DFT results

We ran DFT (PBE) on AlGa3N3As (space group Amm2, no. 38) and found that its density is 5.135 g/cm³, its mean distance to the nearest neighbour is 2.017 Å, its lattice constant a is 3.379 Å, its lattice constant b is 6.892 Å, its lattice constant c is 9.805 Å and its mean distance from the N site to its 4 nearest neighbours is 2.038 Å.
Experiment gives BaCl2 (Pnma) a density of 3.9 g/cm³ (given as relative density). We ran PBE+D3(BJ) on BaCl2 (space group P-3m1) and found that its density is 3.287 g/cm³, its mean distance to the nearest neighbour is 3.070 Å, its lattice constant a is 4.756 Å, its lattice constant c is 5.369 Å and its shortest distance from Ba to another atom is 3.070 Å.
In experiments on WSi2 (P6422), the density is 10.12 g/cm³ (CrSi2 type (C40), X-ray density) and a = 4.61, c = 6.415 Å (hexagonal C40, metastable phase). We ran DFT (PBE) on hexagonal tungsten disilicide and found that its density is 9.757 g/cm³, its mean distance to the nearest neighbour is 2.579 Å, its lattice constant a is 4.614 Å, its lattice constant c is 6.646 Å and its mean distance from the Si site to its 10 nearest neighbours is 2.631 Å.
When TiTaS2Se2 (space group P3m1, no. 156) is calculated with PBE+D3(BJ), the density is 6.266 g/cm³, the mean distance to the nearest neighbour is 2.487 Å, the lattice constant a is 3.371 Å, the lattice constant c is 24.29 Å and the mean distance from the Ti site to its 6 nearest neighbours is 2.492 Å.